Calculated properties

PbY3Bi4Te12 [R3m] / r2SCAN+rVV10 / magnetic moment 0.00 Bohr magnetons per atom
AuTmS2 [No. 166] / HSE06 with spin-orbit coupling where it matters, at 300 K (remark: without spin-orbit coupling) / HSE06 density-of-states hole mass mdh 0.89 m_0